First-principles data

| Compound | Space group | Method | Result |
|---|---|---|---|
| Cu2TiP2 | P-3m1, No. 164 | r2SCAN | mean atomic volume 14.2 A^3/atom |
| Ba2GeS | Pnma | r2SCAN+rVV10 | largest principal plasma frequency 1.10 eV; ratio of the highest to the intermediate plasma energy ħω_p 1.6 |